According to r2SCAN + SOC + Boltzmann transport with a constant mean free path, Nb5Ge3 in I4/mcm (r2SCAN structure) (remark: the same calculation in r2SCAN missed its lab check) has an apparent carrier conc. n$_{Hall}$ at 295 K (from magnitude of avg. R$_{H}$) of 1.75 ×10²² cm⁻³ and a Hall mobility μ$_{H}$ at 295 K per nanometer of mean free path of 1.49 cm²/Vs.

At the DFT (LDA) level, Ti-doped monoclinic HfO$_{2}$ (P21/c) with 6.25% of cation sites substituted (in-plane cell vectors of the polar phase's (001) plane scaled by -2% biaxial strain, own orientation of lowest energy, one special quasi-random Hf$_{30}$Ti$_{2}$O$_{64}$ cell) (remark: not checked against measurements) shows a film energy relative to the polar orthorhombic phase (Pca2_1) film of -45.6 meV per formula unit.

At the r2SCAN+rVV10 level, BMe3 adsorbed on bare C54-TiSi2(001) (associative (non-dissociative) adsorption at 0.64 nm⁻²) (remark: the thin slab distorts; the surface is metastable, as it has a lower form; a bond of the surface opens) shows an E$_{def}$,surf of 0.37 eV, an E$_{def}$(adsorbate) of 1.04 eV, an interaction energy of the deformed adsorbate and surface of -2.46 eV and a nonlocal dispersion component of E$_{ads}$ of -0.41 eV.

At the ωB97X-D3(BJ) level, the transition state of the gas-phase ligand exchange TiBr4 + SiH(CH3)3 → TiHBr3 + SiBr(CH3)3 (singlet path) shows a length of the forming Si–Br bond of 2.60 angstrom and a Mayer bond order of the forming Si-Br bond of 0.50.

According to LC-ωPBE-D3(BJ)/SMD//B3LYP-D4, the reaction of H$_{3}$PO$_{4}$ with Si(NH$_{2}$)$_{3}$–NHBH$_{2}$ (model compound for SiBN) that cleaves the Si–N linkage in aqueous solution (3 added explicit waters, c(etchant) = 1 mol/L, along the associative path) (remark: this method missed its lab check) has a Gibbs free energy of the product complex relative to the separated reactants at 25 °C of -52.8 kJ/mol.

At the ωB97M-V/C-PCM//B3LYP-D4 level, the aqueous reaction Si(OH)2(OSiH3)(C(CH3)3) + HF → SiF(OH)2(C(CH3)3) + SiH3(OH) (pure water as a continuum only, non-dissociated solutes at 1 mol/L) (remark: checked against only a few measurements) shows a ΔG at 25 °C of -29.9 kJ/mol.

At the RPBE//rev-vdW-DF2 level, MoO(CH$_{2}$CHCHCH$_{2}$)* → Mo(CH$_{2}$CHCHCH$_{2}$)* + O* on Mo(110) (remark: this method puts whole depositions too far uphill; close to its periodic image, so may depend on the cell's size) shows a ΔE$_{rxn}$ (species adsorbed separately) of -0.13 eV.

According to DFT-HSE06, the point defect V$_{\mathrm{Ga}}$ in GaN (charge -1, spin 1, about Cs symmetry, nucleus: Ga with 4 N at 1.86 to 1.97 Å, 3.87 Å from the atom with the most spin) (remark: the isotropic part lacks core polarization) has a ⁶⁹Ga principal hyperfine coupling constant (smallest in magnitude) of -6.45 MHz, a middle principal value of A(⁶⁹Ga) by magnitude of -6.93 MHz and a ⁶⁹Ga principal hyperfine coupling constant (largest in magnitude) of -7.10 MHz.

At the r2SCAN+rVV10 level, the reaction O-H* + HfCpCl3 → O-HfCl3* + CpH (HfCpCl3 = trichloro(cyclopentadienyl)hafnium) on methylated amorphous SiO2 (a model of SiOCH), with 2.8 Si-CH3 and 1.4 OH per nm² (1.45 nm² cell) (remark: not checked against measurements; one patch of a glass that a learned potential made; the slab may have a lower form) shows an energy change of reaction from isolated reactants to adsorbed products of -0.74 eV, an overall reaction energy, separated reactants to separated products of -0.07 eV, a ΔE$_{r}$ for non-interacting reactants going to non-interacting products, with the surface annealed of -0.17 eV and a ΔE$_{des}$ (gaseous product) of 0.67 eV.

At the HSE06 (partly with r2SCAN force constants) + T-matrix and Boltzmann transport level, the point defect B$_{\mathrm{Ga}}$ in alpha-Ga$_{2}$O$_{3}$ (neutral charge state, relaxed off-site B, defect density 1e20 cm^-3) (remark: the same calculation in r2SCAN missed its lab check; the change in the bonds probably reaches beyond the atoms calculated) shows a ⟨τ$_{ph}$-def⁻¹⟩ at 1.5 THz (mass difference only) of 0.16 ns⁻¹, a ⟨τ$_{ph}$-def⁻¹⟩ at 2 THz (mass difference only) of 0.51 ns⁻¹, a ⟨τ$_{ph}$-def⁻¹⟩ at 3 THz (mass difference only) of 2.7 ns⁻¹, a ⟨τ$_{ph}$-def⁻¹⟩ at 4 THz (mass difference only) of 12 ns⁻¹, a ⟨τ$_{ph}$-def⁻¹⟩ at 6 THz (mass difference only) of 49 ns⁻¹ and a ⟨τ$_{ph}$-def⁻¹⟩ at 8 THz (mass difference only) of 57 ns⁻¹.

According to ωB97M-V//ωB97X-D3(BJ), the gas-phase dissociation ZrEtCl → ZrEt + Cl (remark: not checked against measurements; a ground state's spin is unsure) has a bond dissociation energy (BDE) at 0 K of 5.27 eV.

At the transition-state theory on r2SCAN+rVV10 level, the reaction O-H* + HfI4 → O-HfI3* + HI on β-Si$_{3}$N$_{4}$(0001) with 6.0 OH/nm² and 6.0 NH/nm² (1.50 nm² supercell, gas pressure 10 Pa) (remark: this method missed its lab check on sticking probabilities; a lower path may exist; the slab has a lower form) shows a log10 of the backward rate constant (s⁻¹) at 250 °C of 3.7 and a log10 of the reactive uptake coefficient at 250 °C of -5.6.

According to r2SCAN + transition-state theory, amorphous gallium zinc oxide (Ga:Zn = 1:5 in atomic ratio) with interstitial hydrogen (150-atom cell, configuration 7) (remark: a learned potential made the glass; the activation energy is too high, to judge by measurements) has a lg(D / cm² s⁻¹) at 100 °C for q = +1 of -18.3, a lg(D / cm² s⁻¹) at 200 °C for q = +1 of -14.6, a lg(D / cm² s⁻¹) at 300 °C for q = +1 of -12.2 and a lg(D / cm² s⁻¹) at 400 °C for q = +1 of -10.5.

At the r2SCAN + SOC level, CrTa$_{2}$B$_{2}$ in P4/mbm, #127 (after r2SCAN structural relaxation) shows a ρ₀λ product along a (constant mean free path approximation) of 37.6 ×10⁻¹⁶ Ω m², a c-axis ρ₀λ figure of merit in the constant-mean-free-path approximation of 23.9 ×10⁻¹⁶ Ω m² and a ρ·λ (constant-MFP model, with ρ taken as 3/Tr σ) of 31.6 ×10⁻¹⁶ Ω m².

At the ωB97M-V without VV10//ωB97X-D3(BJ) level, gaseous Si(NMe2)(OMe)2 (name: (dimethylamido)dimethoxosilicon) shows a dipole moment of 1.10 D.

According to transition-state theory on rev-vdW-DF2//r2SCAN+rVV10, the reaction Si-H* + AlCl3 → Si-AlCl2* + HCl (ligand exchange on a hydrogen-ended surface) on Si(100) (2×1) surface with two H per dimer, one on each dimer atom (A = 1.18 nm² per surface cell) (remark: not checked against measurements; the products lie above the transition state) has a log₁₀ of the rate of crossing the barrier from the gas, per free site, in s⁻¹, at p = 1 Torr and T = 100 °C of -8.1, a log₁₀ of the rate of crossing the barrier from the gas, per free site, in s⁻¹, at p = 1 Torr and T = 200 °C of -6.0, a log₁₀ of the rate of crossing the barrier from the gas, per free site, in s⁻¹, at p = 1 Torr and T = 300 °C of -4.6, a log₁₀ of the rate of crossing the barrier from the gas, per free site, in s⁻¹, at p = 1 Torr and T = 400 °C of -3.5, a base-10 logarithm of the rate constant (s⁻¹) at 100 °C, with the adsorbed state as the initial state of -5.2 and a base-10 logarithm of the rate constant (s⁻¹) at 200 °C, with the adsorbed state as the initial state of -1.4.